| Formula | Theory | Remark | Energy of dissociation at 0 K [eV] |
|---|---|---|---|
| unimolecular decomposition TaOBr⁻ → O + TaBr⁻ in vacuum | ωB97M-V//ωB97X-D3(BJ) | not checked against measurements | 8.41 |
| unimolecular decomposition RhF2(NH2)⁻ → F⁻ + RhF(NH2) in vacuum | ωB97M-V//ωB97X-D3(BJ) | not checked against measurements; a ground state's spin is unsure | 2.80 |